According to r²SCAN, the (100) surface of Bi12Pt4Sr (space group Im-3, No. 204) has a r²SCAN adsorption energy of O of 0.336 eV, a r²SCAN adsorption energy of OOH of 2.71 eV and a r2SCAN adsorption energy of O relative to that of OOH of -2.37 eV.
At the r²SCAN level, the (113) surface of Fe3Ir8 (space group C2/m) shows a r²SCAN adsorption energy of O of 0.14 eV, a r²SCAN adsorption energy of N of -0.61 eV and an E_ads(N) − E_ads(O) (r2SCAN) of -0.751 eV.
According to r²SCAN, the (311) surface of L21 Fe2GaTi has a r²SCAN adsorption energy of O of -2.10 eV, a r²SCAN adsorption energy of N of -1.87 eV and an E_ads(N) − E_ads(O) (r2SCAN) of 0.232 eV.
According to r²SCAN, the (131) surface of Al3Ti2Zn (space group Cmmm, No. 65) has a r²SCAN adsorption energy of O of -2.751 eV.
According to r²SCAN, the (110) surface of NbRh4In3 (space group Im-3m) (slab: large) has a r²SCAN adsorption energy of O of -1.20 eV, a r²SCAN adsorption energy of CO of -1.61 eV and a r2SCAN adsorption energy of O relative to that of CO of 0.404 eV.
According to r²SCAN, the (001) surface of Mn2Pd9Tl (space group P4/mmm) has a r²SCAN adsorption energy of O of 1.15 eV, a r²SCAN adsorption energy of CO of -1.88 eV and a r2SCAN adsorption energy of O relative to that of CO of 3.032 eV.
According to r²SCAN, Al3Cu7La2 (space group P2/m, No. 10) has a r²SCAN adsorption energy of O of -2.595 eV.
At the r²SCAN level, the (100) surface of SrAuSi3 (space group I4mm) shows a r²SCAN adsorption energy of O of -1.757 eV, a r²SCAN adsorption energy of OOH of 2.66 eV and a r2SCAN adsorption energy of O relative to that of OOH of -4.42 eV.
According to r²SCAN, the (100) surface of Co5B16 (space group Pmma) has a r²SCAN adsorption energy of O of -1.027 eV.
According to r²SCAN, the (001) surface of AgFe3Pt4 (space group P4/mmm, No. 123) has a r²SCAN adsorption energy of O of 1.80 eV, a r²SCAN adsorption energy of N of 1.03 eV and an E_ads(N) − E_ads(O) (r2SCAN) of -0.768 eV.
According to r²SCAN, the (301) surface of FeNi8 (space group I4/mmm, No. 139) has a r²SCAN adsorption energy of O of -0.221 eV.
According to r²SCAN, AlSbTa6 (space group Pm-3, No. 200) has a r²SCAN adsorption energy of O of -3.091 eV.
According to r²SCAN, the (0001) surface of Ge2Ni3Sr (space group P63/mmc, No. 194) (slab: large) has a r²SCAN adsorption energy of O of -1.37 eV.
According to r²SCAN, the (112) surface of AlCu3Se4 (space group I-42m, No. 121) has a r²SCAN adsorption energy of O of 1.24 eV, a r²SCAN adsorption energy of OH of -0.56 eV and a r2SCAN adsorption energy of O relative to that of OH of 1.80 eV.
At the r²SCAN level, the (101) surface of FeSiTa (space group Pnma, No. 62) shows a r²SCAN adsorption energy of O of -2.595 eV.
According to r²SCAN, the (10-14) surface of NaPrTe2 (space group R-3m, No. 166) has a r²SCAN adsorption energy of O of 0.75 eV, a r²SCAN adsorption energy of OOH of 3.79 eV and a r2SCAN adsorption energy of O relative to that of OOH of -3.04 eV.
At the r²SCAN level, the (111) surface of L12 Ni3Ge (space group Pm-3m) shows a r²SCAN adsorption energy of O of 0.17 eV, a r²SCAN adsorption energy of N of 0.03 eV and an E_ads(N) − E_ads(O) (r2SCAN) of -0.144 eV.
At the r²SCAN level, the (210) surface of InPd2 (space group Pnma, No. 62) shows a r²SCAN adsorption energy of O of 1.072 eV, a r²SCAN adsorption energy of OOH of 3.53 eV and a r2SCAN adsorption energy of O relative to that of OOH of -2.46 eV.
At the r²SCAN level, the (010) surface of B2FeMn2 (space group Cmmm, No. 65) (slab: large) shows a r²SCAN adsorption energy of O of -1.421 eV.
At the r²SCAN level, the (010) surface of Pt3Sb2 (space group Ibam, No. 72) shows a r²SCAN adsorption energy of O of 1.76 eV, a r²SCAN adsorption energy of OH of 0.27 eV and a r2SCAN adsorption energy of O relative to that of OH of 1.48 eV.
At the r²SCAN level, the (010) surface of SnYZr2 (space group Cmcm, No. 63) shows a r²SCAN adsorption energy of O of -1.173 eV.
At the r²SCAN level, the (111) surface of β-tungsten monoboride shows a r²SCAN adsorption energy of O of -0.86 eV, a r²SCAN adsorption energy of C of 1.99 eV and an E_ads(C) − E_ads(O) (r2SCAN) of 2.845 eV.
At the r²SCAN level, the (112) surface of LaAl4 (space group I4/mmm) shows a r²SCAN adsorption energy of O of -1.917 eV.
At the r²SCAN level, the (102) surface of alpha-molybdenum digermanide shows a r²SCAN adsorption energy of O of -0.61 eV, a r²SCAN adsorption energy of N of -0.66 eV and an E_ads(N) − E_ads(O) (r2SCAN) of -0.052 eV.
At the r²SCAN level, the (111) surface of Fe6Ge5 (space group C2/m, No. 12) (slab: large) shows a r²SCAN adsorption energy of O of 0.096 eV.
At the r²SCAN level, the (210) surface of HfPtSi (space group Pnma) shows a r²SCAN adsorption energy of O of -2.07 eV, a r²SCAN adsorption energy of C of 2.16 eV and an E_ads(C) − E_ads(O) (r2SCAN) of 4.23 eV.
According to r²SCAN, the (010) surface of Ca3Ni2Sn3 (space group Cmcm) has a r²SCAN adsorption energy of O of -1.02 eV, a r²SCAN adsorption energy of C of 2.74 eV and an E_ads(C) − E_ads(O) (r2SCAN) of 3.77 eV.
At the r²SCAN level, the (0001) surface of 4H-Ag (space group P63/mmc) shows a r²SCAN adsorption energy of O of 1.915 eV, a r²SCAN adsorption energy of OOH of 3.85 eV and a r2SCAN adsorption energy of O relative to that of OOH of -1.94 eV.
At the r²SCAN level, the (010) surface of NiPd2Te2 (space group Ibam) (slab: large) shows a r²SCAN adsorption energy of O of 2.48 eV.
At the r²SCAN level, the (110) surface of quadruple perovskite Cu3Fe4O12Sr shows a r²SCAN adsorption energy of O of 2.583 eV, a r²SCAN adsorption energy of OOH of 3.49 eV and a r2SCAN adsorption energy of O relative to that of OOH of -0.91 eV.
According to r²SCAN, the (20-1) surface of monoclinic tricobalt tetraselenide (slab: large) has a r²SCAN adsorption energy of O of 2.172 eV.
According to r²SCAN, the (001) surface of Pt5ZnAs (space group P4/mmm) has a r²SCAN adsorption energy of O of 1.644 eV, a r²SCAN adsorption energy of OOH of 3.92 eV and a r2SCAN adsorption energy of O relative to that of OOH of -2.27 eV.